First-principles data

[DFT (PBEsol)] Pd5CdP in P4/mmm: resistivity from phonons at 300 K (in the basal plane) = 11.31 μΩ cm, resistivity from phonons at 300 K (along c) = 9.504 μΩ cm, electron-phonon coupling constant λ = 0.201, electrons' mean free path at 300 K = 15.54 nm